Calculated properties

Calculations on a bilayer of MoSSe (Se-Mo-S from the bottom) on MoSSe (S-Mo-Se from the bottom) with its upper layer shifted 1/6 of the cell's long diagonal from AbA AbA stacking (at +2% biaxial strain, sites lettered from the bottom, anions in capitals, AbA BcB is at 1/3) with r²SCAN+rVV10 (remark: not checked against measurements) yield an energy measured from that of the AbA BcB registry of 43.70 meV per unit cell, an interlayer spacing d (between the facing atomic planes) of 3.625 Å and an out-of-plane potential difference (top minus bottom, in vacuum) of -6.8 mV.
Calculations on O interstitial defect near the interface between SiO₂ and the underlying Si₃N₄ (5.8 Å into the amorphous SiO2 from interface 1, bonded to 1 O + 1 Si at charge 0, bonded to 2 Si at charge -2, Fermi level at the VBM of amorphous Si3N4, against O2 molecules) with HISS (remark: one site in one model; not checked against measurements) yield a defect formation energy E_f for q = 0 of 1.82 eV.
With rev-vdW-DF2, we obtain for SiCl2N(CH3)2 adsorbed on Mo/Si-terminated tetragonal MoSi2(110) (remark: some starts fell apart, so it may be short-lived) a net Bader charge of the adsorbate of -0.56 e, a work function shift on adsorption at 1 adsorbate per 1.25 nm² of 0.05 eV and a highest harmonic wavenumber of the adsorbate of 3033 1/cm.
Calculations on the reaction cyclo[CH₂CH₂CH₂CH₂CH₂CH]* → cyclo[CH₂CH₂CH₂CH₂CHCH]* + H* on Si/Ti-terminated C54-TiSi₂(131) (axes a < b < c) with r²SCAN+rVV10//rev-vdW-DF2 (remark: not checked against measurements) yield a reaction energy for separately adsorbed reactants and products of 0.41 eV.
With optB88-vdW//rev-vdW-DF2, we obtain for the elementary step *Al(N(CH₃)₂)F₂ → *Al(N(CH₃)₂)F + *F on RuAl(110) (Al/Ru-terminated) (remark: the same calculation in rev-vdW-DF2 missed its lab check) an activation barrier relative to the adsorbed reactant of 0.78 eV and an ETS relative to the gas-phase reactant of -1.57 eV.
With r2SCAN meta-GGA, we obtain for nickel at a Σ5 coincidence-site-lattice symmetric tilt boundary in fcc Al, (210) plane and [001] tilt axis (interstitial solute, N/A = 2.8 nm⁻²) a smallest distance between an nickel atom and any aluminum atom of 2.40 Å and an increase in normal expansion over the pure, solute-free grain boundary of 0.17 Å.
With r2SCAN meta-GGA, we obtain for a self-supporting film (orientation (110), thickness 3.1 nm) of PtAl (P2₁3) (54-atomic-layer slab, both surfaces Al-terminated and cut 0.65 Å above the next Al/Pt layer, T = 300 K, transport along [001], projected onto atomic spheres) a G_layer/G_total (ballistic, layer 7 from the top, Al) of 0.4 %, a proportion of the total ballistic conductance G_bal on the Al and Pt atoms of plane 8 from the top of 3.3 %, a G_layer/G_total (ballistic, layer 9 from the top, Pt) of 3.4 %, a G_layer/G_total (ballistic, layer 10 from the top, Pt) of 3.1 %, a proportion of the total ballistic conductance G_bal on the Al and Pt atoms of plane 11 from the top of 2.8 % and a G_layer/G_total (ballistic, layer 12 from the top, Al) of 0.3 %.
With DFT (PBEsol), we obtain for Sn6/H-Si(111), with one H on every top Si atom (putative global minimum, unreacted with the surface) (remark: the same calculation in r2SCAN+rVV10 missed its lab check; includes a change of depth between the clusters; rests on an intact structure that is metastable against reacting with the surface; a cluster changed between flat and heaped in this method; the flat form isn't level) a dissociation energy into adsorbed 4-atom and 2-atom clusters of 3.53 eV.
Calculations on the etch step (*O)3Si(CH3) + HCl(g) → (*O)2SiCl(CH3) + *OH (HCl breaking the Si-O back bond) on α-cristobalite SiO₂(101) at 4.9 Si-CH₃ groups/nm² (cell area 1.63 nm²) with HSE06-D3(BJ)//r²SCAN+rVV10 (remark: r2SCAN+rVV10 missed its lab check on barriers) yield an activation barrier relative to the adsorbed reactants of 1.62 eV, an ETS (relative to separated reactants) of 1.28 eV and an Ea (reverse) of 0.62 eV.
With DD-PBE0 on r²SCAN+rVV10 geometries, we obtain for a (100) superlattice of anatase TiO2 and SiO2 (3 and 1 cation planes in turn, stress-free, space group Pmma) (remark: not checked against measurements) a theoretical band gap of 3.39 eV.
Calculations on a Ga atom (neighbours O at 1.85, 1.87 and 1.91 Å; H at 1.55 Å; nearest metal Ga at 3.09 Å; 1.55 Å from the defect) at interstitial H (charge -1; as H on metal; nearest metals Ga at 1.6 Å, Ga at 2.5 Å, Zn at 2.7 Å, Ga at 2.8 Å and Zn at 3.0 Å) in amorphous Ga-Zn oxide (Ga:Zn = 1:1) with LAK ΔSCF on r²SCAN geometries (remark: not checked against measurements; a learned potential made the glass; usually not the lowest form at this charge; includes a lasting rearrangement of the glass; without the cell's charged background, about 0.2 eV higher per unit of positive charge) yield a Ga 2p XPS binding energy shift vs. the mean over Ga atoms in the defect-free film of -0.18 eV.
With rev-vdW-DF2, we obtain for the reaction NiCl* + H* → Ni* + HCl* on Al-terminated Ni2Al3(10-11) (remark: this method missed its lab check; the path's real top is probably higher; only an estimate, as no saddle converged) a barrier height from the separately adsorbed reactants of 2.39 eV.
With DD-PBE0 on HSE06 geometries, we obtain for an oxygen vacancy neighboring an oxygen vacancy (V_{O}–V_{O}) in ZrSiO₄ (I4₁/amd) (charge -3, spin 1/2, about C1 symmetry, nucleus: Si with 4 O at 1.59 to 1.64 Å, 3.21 Å from the atom with the most spin) (remark: the isotropic part lacks core polarization) an isotropic part of the ²⁹Si hyperfine tensor of -18.3 MHz and a silicon-29 dipolar hyperfine coupling constant (A∥ − A_iso)/2 of -1.19 MHz.
With r²SCAN on HSE06 geometries, we obtain for cobalt at a substitutional site (Co_{C}) in cubic diamond (C) (charge 0, spin 1/2, about C2v symmetry, nucleus: C with 3 C at 1.48 to 1.52 Å and 1 Co at 1.73 Å, 1.73 Å from the atom with the most spin, mean of 2 alike) (remark: in a test radical the isotropic part was over 25% off the all-electron value) a ¹³C Fermi contact term a of 28.4 MHz and a ¹³C anisotropic hyperfine parameter b (A∥ = a + 2b) of 20.0 MHz.
Calculations on tellurium-site rhodium (Rh_{Te}) in α-TeO₂ (P4₁2₁2) with r²SCAN with HSE06 band edges (remark: less sure for a partly filled d or f shell; the host's gap may be too narrow) yield a (+3/+1) charge transition level above the VBM of 0.73 eV, a (+3/+1) charge transition level below the CBM of 3.44 eV, a (+1/0) charge transition level above the VBM of 1.01 eV, a (+1/0) charge transition level below the CBM of 3.16 eV, a (0/-1) charge transition level above the VBM of 1.42 eV and a (0/-1) charge transition level below the CBM of 2.75 eV.
Calculations on the monoclinic P21/c polymorph of HfO₂ doped with lanthanum (12.5% of metal sites, each cation plane normal to the polar phase's b axis filled before the adjacent one is started) and compensated by oxygen vacancies (3.12% of oxygen sites) (Hf₂₈La₄O₆₂ supercell, zero stress) with r²SCAN+rVV10 yield a calculated density of 9.568 g/cm^3 and an effective infrared-active mode frequency of 311 1/cm.
With r²SCAN ΔSCF, we obtain for a Zn atom (neighbours O at 1.89, 1.95 and 2.09 Å; H at 1.61 Å; nearest metal Zn at 2.89 Å; 1.61 Å from the defect) at interstitial H (charge -1; as H on metal; nearest metals Zn at 1.6 Å, Zn at 1.6 Å, Ga at 3.0 Å, Zn at 3.5 Å and Zn at 3.6 Å) in a-GaZnO (Ga:Zn = 1:2) (remark: not checked against measurements; a learned potential made the glass; usually not the lowest form at this charge; includes a lasting rearrangement of the glass; without the cell's charged background, about 0.2 eV higher per unit of positive charge) a Zn 2p XPS binding energy shift vs. the mean over Zn atoms in the defect-free film of -0.02 eV.
Calculations on H at an interstitial site in amorphous In-Hf oxide (In:Hf = 5:1 at. ratio) (q = -1, H attached to an O that binds In at 2.18 Å, 2.26 Å and 2.35 Å, with the second-nearest O 1.6 Å from H) with r2SCAN meta-GGA (remark: a learned potential made the glass; this method's wavenumbers just missed their lab check) yield an O-H stretching vibration wavenumber without anharmonic correction of 2793 1/cm, a r(O–H) of 1.013 Å and a Bader charge on H of 0.62 e.
Calculations on the reaction of WO₂Cl₂ with H₂O₂ to form WO₂(OOH)Cl and HCl in the gas phase with CCSD(T)//ωB97X-D3(BJ) (remark: the same calculation in ωB97M-V missed its lab check on activation energies; its basis overbinds saddles with such heavy atoms, so the barrier is probably too low) yield a ΔH‡(298 K) relative to separated reactants on the singlet surface of 31.8 kJ mol⁻¹.
Calculations on gaseous InCl2(SMe) (name: dichloro(methanethiolato)indium) with binary-encounter-Bethe (BEB) theory on Hartree-Fock orbitals with an ωB97M-V threshold (remark: this method missed its lab check) yield a maximum total electron-impact ionization cross section of 15.8 Å².
With r²SCAN-D4//ωB97X-D3(BJ), we obtain for an oxidative-addition intermediate for RuH₂(PF₃)₃(g) + SiH₂Cl₂(g) → RuH₃(SiHCl₂)(PF₃)₃(g) (singlet spin state, old bonds retained alongside the new) (remark: not checked against measurements) an enthalpy minus the summed enthalpies of the isolated reactants, all at 298 K of -135.4 kJ mol⁻¹.
Calculations on an O atom (bonded to 3 In and 1 Zn; 3.39 Å from the defect) at an O vacancy with one H 3.3 Å away (charge -1; as H on metal; the missing O was bonded to 3 In and 1 Zn; the metals nearest to the vacant site are In at 1.7 Å, In at 2.1 Å, In at 2.5 Å, In at 2.7 Å and Zn at 3.7 Å) in amorphous In-Ga-Zn-O (In:Ga:Zn = 3:1:2) with r2SCAN meta-GGA (remark: such values missed their lab check; a learned potential made the glass; it may ionize in a larger cell; metals trap two of the electrons, and in HSE06 such forms are almost never as stable as charge +1) yield an oxygen-17 quadrupolar coupling C_Q of 2.68 MHz and a η (EFG) of 0.63.
With RPBE//r²SCAN+rVV10, we obtain for the reaction Cd* + F* + Zn(C2H5)2(g) → Cd(C2H5)* + ZnF(C2H5)(g) at a top Cd atom (originally bonded to 7 F) on CdF₂ (111) surface (1.50 nm² supercell) (remark: not checked against measurements; a state may be metastable) a reaction energy of the ligand's uptake of 0.85 eV.
With r²SCAN-D4//ωB97X-D3(BJ), we obtain for gaseous Ni(allyl)(hfac)⁻ (doublet, anion of: (allyl)(hexafluoroacetylacetonato)nickel) an Eel(quartet) − Eel(doublet) of 0.63 eV.
With r²SCAN+rVV10, we obtain for the ligand transfer F* + In(CH3)3 → CH3* + InF(CH3)2, which hands CH3 to a top Al atom (originally bonded to 2 O and 2 F) on amorphous Al₂O₃ surface with an F coverage of 7.2 nm⁻² (1.11 nm² supercell) (remark: one patch of a glass that a learned potential made; the surface is metastable, as it has a lower form) a product-state length of the new C-Al bond of 1.92 Å.
Calculations on the cleavage of the Si–N bond of the silicon nitride cluster model Si(NH₂)₂(OH)-NHSiH₃ by H₃PO₄ in aqueous solution (1 extra explicit H2O, 1 M etchant, associative mechanism) with PBE0-D3(BJ)/SMD//B3LYP-D4 (remark: this method missed its lab check) yield a Gibbs free energy of the product complex relative to the separated reactants at 25 °C of -64.6 kJ mol⁻¹.
With LAK on r²SCAN geometries, we obtain for an In atom (bonded to 5 O and 1 H; to 6 O without the defect; 1.96 Å from the defect) at interstitial H (charge -1; as H on metal; nearest metals In at 1.8 Å, In at 2.0 Å, Zn at 2.9 Å, Zn at 3.1 Å and In at 3.4 Å) in a-InZnO (In:Zn = 2:1) (remark: such values missed their lab check, which had only other elements; a learned potential made the glass; usually not the lowest form at this charge) a QCC C_Q for In-115 of -117 MHz.
Calculations on a single F adatom supported on a WS₂ monolayer sheet with r²SCAN+rVV10 (remark: not checked against measurements) yield an adsorption energy referenced to the isolated gas-phase atom (negative if bound) of -1.316 eV.
With r²SCAN on HSE06 geometries, we obtain for Sr on Hf's site next to a vacancy of O in monoclinic HfO2 (P21/c) (charge +1, spin 1/2, on the O site with 3 Hf at a mean 2.08 Å, about C1 symmetry, nucleus: Hf with 7 O at 2.02 to 2.26 Å, 4.19 Å from the atom with the most spin) (remark: this charge is never the stable one) an integrated spin magnetization in the atom's Voronoi volume of 0.000 electrons.
With PBEsol ΔSCF on r²SCAN+rVV10 geometries, we obtain for a surface Ti atom (bonded to 5 N, and to Si of the adsorbate; level with the adsorbate-free surface's top heavy atom) beside intact adsorbed SiH3 on bare (100) face of TiN (surface concentration Γ = 0.86 nm⁻²) (remark: its lab check passed, but had no case like this; its calibration, in a metal, may not carry over) a Ti 2p3/2 core-level binding energy relative to EF (calibrated against one experimental peak) of 454.80 eV.
With harmonic transition-state theory on RPBE//rev-vdW-DF2, we obtain for the step from cyclo[CCCH₂CHCCHCHCH]* and O* (initial state) to cyclo[CCCHCHCCHCHCH]* and OH* (final state) on the Rh(100) facet a log10 of the site-normalized forward rate constant in s⁻¹ at unit coverages, 200 °C of 1.4, a log10 of the site-normalized forward rate constant in s⁻¹ at unit coverages, 300 °C of 3.3, a log10 of the site-normalized forward rate constant in s⁻¹ at unit coverages, 400 °C of 4.7 and a log10 of the site-normalized backward rate constant in s⁻¹ at unit coverages, 300 °C of 3.6.
Calculations on an O atom (bonded to 2 In and 2 Zn at 2.01 to 2.09 Å) in a-InZnO (In:Zn = 5:1) (defect-free quenched configuration #3) with r²SCAN with semicore states (remark: such values missed their lab check; a learned potential made the glass) yield an oxygen-17 quadrupolar coupling C_Q of 3.13 MHz.